Calculations on RuTeSe (P21/c, monoclinic) with r2SCAN shifted to the HSE06 gap yield a refractive index n at 46° from [100] (λ = 589 nm) of 4.57, a n (E ∥ b, λ = 589 nm) of 5.12 and a refractive index at 589 nm at 31° to the c axis of 5.46.

With r2SCAN shifted to the HSE06 gap, we obtain for CeTh4O10 (R-3m, rhombohedral) an index of refraction at 589 nm for light polarized perpendicular to the c-axis of 2.17 and a real part of the refractive index for E ∥ c at 589 nm of 2.16.

With r2SCAN shifted to the HSE06 gap, we obtain for Ba2HfO4 (I4/mmm, tetragonal) an index of refraction at 589 nm for light polarized perpendicular to the c-axis of 1.99 and a real part of the refractive index for E ∥ c at 589 nm of 2.03.

Calculations on alpha-SnSe with r2SCAN+rVV10 shifted to the HSE06 gap yield an a-axis refractive index at 589 nm of 5.21, a n (E ∥ b, λ = 589 nm) of 5.38 and a real part of the refractive index for E ∥ c at 589 nm of 4.69. As measured, it has a refractive index of 3.595 (long-wavelength limit, n infinity) and a refractive index of 3.8 (at 589 nm).